Compound  Symmetry  Theory  Result
BeFr2Po2  Ibam, No. 72  r²SCAN+rVV10  volume 43.5 Å^3/atom
Hf2N2O  P1, No. 1  r2SCAN meta-GGA  stiffness coefficient c24 -1.4 GPa; stiffness coefficient c25 -0.1 GPa; stiffness coefficient c26 -6.9 GPa; stiffness coefficient c34 1.4 GPa; stiffness coefficient c35 1.9 GPa; stiffness coefficient c36 8.1 GPa
strontium gold zinc germanide (Sr2Au3ZnGe4)  P-4m2, No. 115  r2SCAN meta-GGA  bare intraband plasma frequency ħω_p 4.66 eV; lowest unscreened intraband plasma energy over electric-field directions 3.39 eV; energy of the lowest plasmon mode 12.96 eV; plasmonic figure of merit −ε′/ε″ at 633 nm 0.17; opaque-surface solar absorptance α_sol 40 %; T_vis of a 10 nm film 36 %
copper nickel fluoride (Cu2NiF6)  C2/c, No. 15  r²SCAN+U shifted to the HSE06 gap  n(0) 1.59; ε∞ 2.51; refractive index n (λ = 589 nm) 1.61; long-wavelength birefringence 0.120; Δn(589 nm) 0.134; Abbe's number 40
O2Rb2S2U  C2/m, No. 12  HSE06 hybrid DFT  calculated bandgap 2.71 eV
La-Co-Zn compound La4CoZn  P2_1/m, No. 11  r2SCAN meta-GGA  total magnetic moment per atom 0.00 μ_B/atom
titanium niobium oxide (TiNbO4)  P-1, No. 2  r²SCAN+U  volume 11.3 Å^3/atom
rubidium americium bromide (Rb2AmBr6)  C2/m, No. 12  r²SCAN+rVV10  calculated minimum direct band gap 0.36 eV; calculated energy gap including spin-orbit interaction 0.20 eV
PdInBi  F-43m  r2SCAN meta-GGA  DOS(EF) 0.36 per eV per atom
TlY(AsO4)2  I-4m2  r2SCAN meta-GGA  volume 13.1 Å^3/atom
Hf-Pd-Ga compound HfPd8Ga2  C2/m, No. 12  r2SCAN meta-GGA  (ρλ)_max (worst transport axis) 18.6 ×10⁻¹⁶ Ω m²
Pd14SnSb  P4/mmm  r2SCAN meta-GGA  DOS(EF) 0.77 per eV per atom